Calculated properties

NaAgAl2S4 (#82), -2% biaxial strain in the (001) plane; PBEsol; lowest optical phonon frequency at Γ (imaginary shown as negative) 54.16 cm⁻¹
GaAlIn2PAs3 (#25); PBEsol; formation energy -0.28 eV/atom
Pd2AuAgSn (#156), on the lattice of Pd2AuInSn; optB88-vdW; density of states within about 0.2 eV of the Fermi energy 0.439 states/eV per atom
LiNi2Si (#225); WC; calculated band gap 0.00 eV
barium orthogermanate (#139), +1% uniaxial strain along [001]; rigid-ion Morse (force field); lowest optical phonon frequency at Γ (imaginary shown as negative) 101.5 cm⁻¹
Rb2MnSnS4 (#121); PBEsol; largest local magnetic moment (spin contribution) 4.188 μ_B
SrAsPN4 (#9); r2SCAN (remark: without LO-TO splitting); highest optical phonon frequency at Γ 1040 cm⁻¹
Hf5ZrO6 (#174), +4.5% shear strain between [1-100] and [0001]; SevenNet-0 (machine-learned potential); lowest optical phonon frequency at Γ (imaginary shown as negative) 79.06 cm⁻¹
MgNi2AuN (#123); SG4; elastic stiffness constant C33 257.7 GPa; elastic stiffness constant C44 48.05 GPa; ħω_p (directional average) 3.755 eV; ab-plane unscreened plasma frequency 3.584 eV; c-axis unscreened plasma energy 4.076 eV; orientation-averaged ρλ product 11.44 10⁻¹⁶ Ω m²
WPd2 (#71), +1% biaxial strain in the (001) plane; HSEsol (remark: without LO-TO splitting); highest optical phonon frequency at Γ 236 cm⁻¹
Mg2Sc6NO (#225); PBEsol; mass per unit volume 3.259 g cm⁻³; average nearest-neighbor distance 2.403 Å; unit-cell parameter a 8.921 Å; average N-site bond length (6 nearest neighbors) 2.210 Å
Rb4BeP2 (#166); r2SCAN; formation energy -0.49 eV/atom
K2H2Se (C2/c); DD-RSH-CAM; calculated minimum direct band gap 5.779 eV
mercury(II) cyanamide (#166); PBEsol; elastic stiffness constant C11 93.11 GPa; elastic stiffness constant C12 73.89 GPa; elastic stiffness constant C13 76.72 GPa; elastic stiffness constant C33 206.8 GPa; elastic stiffness constant C44 6.61 GPa
BaSrH3Br (#12); optB88-vdW (remark: doubtful: it includes the strain energy of another functional's geometry); formation energy -1.16 eV/atom
Al2In2PAsSb2 (#8), -1.5% uniaxial strain along [100]; r²SCAN+SOC; strain energy Es 1.952 meV atom⁻¹; uniaxial normal stress (compression negative) -1.487 GPa